Calculations on Li2TaNbO6 [R-3] (-1.2% uniaxial strain along [0001]) with SevenNet-0 (machine-learned potential) yield a strain-induced change in total energy of 0.871 meV per atom and a uniaxial tensile stress (negative in compression) of -2.103 GPa.
With SevenNet-l3i5 (machine-learned potential), we obtain for ordered Hf<sub>0.5</sub>Ti<sub>0.5</sub>MoSi<sub>4</sub> [Pm, no. 6] (+1.6% biaxial strain in the (100) plane) a strain-induced change in total energy of 3.124 meV per atom and a mean in-plane stress (negative in compression) of 2.099 GPa.
Calculations on intermetallic CoCu<sub>5</sub>Sn<sub>6</sub> [R-3, no. 148] (-1.5% biaxial strain in the (0001) plane) with SevenNet-l3i5 (machine-learned potential) yield a strain-induced change in total energy of 3.011 meV per atom and a mean in-plane stress (negative in compression) of -1.700 GPa.
Calculations on ordered In<sub>0.5</sub>Al<sub>0.5</sub>P<sub>0.5</sub>As<sub>0.5</sub> [P3m1, no. 156] (-0.5% biaxial strain in the (0001) plane) with SevenNet-0+D3(BJ) (machine-learned potential) yield a strain-induced change in total energy of 0.483 meV per atom and a mean in-plane stress (negative in compression) of -0.643 GPa.